Computed values

rev-vdW-DF2 predicts that As2Se3 (space group Pnma) has a theoretical energy gap of 0.5 eV. As measured, As2Se3 (amorphous) has an optical gap of 1.76 eV (300 K, liquid quenched).
r2SCAN meta-GGA gives Rb2S2Te (space group Cmc21) (+2% isotropic strain within the (001) plane) a theoretical energy gap of 1.4 eV.